PBEsol predicts that trinickel tetrasulfide (Ni3S4) in Fd-3m (at p = 8 GPa) has an average DOS within approximately ±0.4 eV of the Fermi level of 0.586 states/eV per atom.